| Formula | System | Theory | Remark | Bader charge on the reacting Zn in the TS [e] | Bader charge on the reacting O in the TS [e] | Bader charge on the reacting S in the TS [e] | Bader charge on the reacting F in the TS [e] |
|---|---|---|---|---|---|---|---|
| pristine wurtzite ZnO(10-10) | etch step SF4(g) → F (on 2 Zn) + SF3 (on 1 O) (SF4 breaking its S-F bond), computational cell spanning 1.34 nm² in the surface plane | r²SCAN+rVV10 | the saddle covers only a later part of the step; charges from the smooth valence density | 1.26 | -1.16 | 2.36 | -0.71 |